Q: What does HSE06-D3(BJ)//r2SCAN+rVV10 give for the ligand transfer F* + SiHCl(CH3)2 → Cl* + SiHF(CH3)2, which hands Cl to a top Ga atom (originally bonded to 3 N and 3 F) on GaN(0001), with three F for every four top Ga atoms (1.40 nm² cell) (remark: r2SCAN+rVV10 missed its lab check on barriers; a barrierless path may exist; a higher saddle may lie on the way; a more strongly bound state lies off this path; other bonds change too; the polar slab has an unscreened field)?
A: The largest cumulative energy rise from any state to a later one on the reaction and desorption pathway is 1.33 eV.

Q: What does r2SCAN+rVV10 on rescaled rev-vdW-DF2 geometries give for migration of the F atom from a deeper site toward the Si-terminated (10-12) surface of TaSi2 (subsurface (up to 2.15 Å deep) → surface, most stable site of each, for the weakest-bound F at 4.9 atoms/nm² (5/cell), others still adsorbed) (remark: not checked against measurements; a host atom moved far off its site)?
A: The overall energy barrier without zero-point correction is 0.34 eV.

Task: estimate the r2SCAN+rVV10 on rescaled rev-vdW-DF2 geometries result for C diffusion into the stepped Rh(211) surface (1.4 × 10¹⁴ C atoms/cm², migration from the most favorable site no deeper than 2.15 Å to the most favorable one 2.15–4.3 Å deep) (remark: the same calculation in rev-vdW-DF2 missed its lab check; the slab may have a lower magnetic state).
Answer: overall energy barrier without zero-point correction 2.09 eV

Q: What does RPBE on rescaled rev-vdW-DF2 geometries give for outward diffusion of O at the Si/Ti-terminated Ti5Si3(0001) surface (the most weakly bound atom of an adsorbed layer of 4.2 O atoms/nm² (2 per cell), with the others left on the surface, from its most stable site up to 2.15 Å deep to that on the surface) (remark: not checked against measurements; the saddle leads to a state with another adatom moved)?
A: The overall energy barrier without zero-point correction is 2.26 eV.

Task: estimate the RPBE//r2SCAN+rVV10 result for the reaction O-H* + SiH2(NHtBu)2 → O-SiH2(NHtBu)* + tBuNH2 (first ligand exchange) on hydroxylated monoclinic HfO2(-111), with 2.3 terminal OH and 2.3 bridging OH per nm² (1.31 nm² surface cell) (remark: r2SCAN+rVV10 missed its lab check on barriers; a more strongly bound state lies off this path; the gas binds more strongly elsewhere, from where a barrier would be higher; the path ends above the lowest product, and the step's own rise may be far lower; the saddle may be that of another motion).
Answer: overall barrier Eb (biggest climb from any state to a downstream state, up to and including desorption) 1.27 eV

Task: estimate the r2SCAN+rVV10 result for the reaction N-H* + N-SiHCl2* → (N)2SiHCl* + HCl (later ligand exchange; following N-H* + SiHCl3 → N-SiHCl2* + HCl; the grafted Si is bonded to one NH of the surface) on β-Si3N4(0001) with mixed NH2 (6.0 per nm²) and NH (6.0 per nm²) termination (surface cell area 1.50 nm²) (remark: this method missed its lab check on barriers; a higher saddle may lie on the way; the path ends above the lowest product, and the step's own rise may be far lower; the saddle covers only a later part of the step).
Answer: max(Ej − Ei) over all states i and later states j of the reaction path, including the desorbed state 1.88 eV

Q: What does ωB97M-V//r2SCAN+rVV10 give for the ligand transfer F* + Al(NMe2)3 → NMe2* + AlF(NMe2)2, which hands NMe2 to a top Li atom (originally bonded to 5 F) on (100) surface of LiF (surface unit cell of 1.18 nm²) (remark: r2SCAN+rVV10 missed its lab check on barriers; a higher saddle may lie on the way; a lower path may exist; a surface atom is also pulled from its site; the product has a lower form; the saddle may be that of another motion)?
A: The largest cumulative energy rise from any state to a later one on the reaction and desorption pathway is 4.17 eV.

Task: estimate the RPBE on rescaled rev-vdW-DF2 geometries result for inward hopping of O at the Cu (111) facet (O coverage 5.9 nm⁻² (3 per cell), least strongly bound atom, lowest-energy adsorption site → lowest-energy subsurface site (depth ≤ 2.15 Å), others stay on the surface) (remark: not checked against measurements; the saddle leads to a state with another adatom moved).
Answer: overall energy barrier without zero-point correction 1.30 eV